Ca2LaGeP in P4mm; LAK; average volume per atom 33.8 Å^3/atom
HfTa2Mo2C5 in C2/m, +1.5% shear strain between [100] and [010]; DFT (PBE); theoretical band gap Eg 0.00 eV
SnTe2 in Fd-3m, +1.5% biaxial strain in the (001) plane; DFT (LDA) (remark: doubtful); ΔE vs. the undeformed cell 1.417 meV atom⁻¹
Sn5Si7 in P3m1; MACE-MPA-0 (machine-learned potential); G_VRH 26.60 GPa; Young's modulus E in the Hill approximation 70.33 GPa; C11 100.5 GPa; C12 52.77 GPa; C13 39.34 GPa; C33 129.3 GPa
BaTiSe2H2 in Pmm2; GLLB-SC; electron band mass 0.73 m0
WAl2 in P63/mmc; DFT (PBEsol); DOS within ~0.4 eV of EF 0.700 states/eV per atom
SnGe2O6 in C222; DFT (PBE); average volume per atom 18.8 Å^3/atom
In5AlAs6 in P3m1, -1.5% biaxial strain in the (0001) plane; DFT (LDA); perpendicular strain ε⊥ along the (0001) normal 0.966 %
InGaAlP3 in C222; DFT (PBEsol); K0 79 GPa
PtCuAl3 in P3m1, -1% biaxial strain in the (0001) plane; DFT (PBE); lowest optical phonon frequency at Γ (imaginary shown as negative) 112.7 1/cm
TaMo3As4 in Cmc21, +6.75% shear strain between [001] and [010]; SCAN; DOS within ~0.4 eV of EF 0.543 states/eV per atom
ordered In0.5Ga0.5N in P-4m2; GFN1-xTB (tight binding); average volume per atom 14.8 Å^3/atom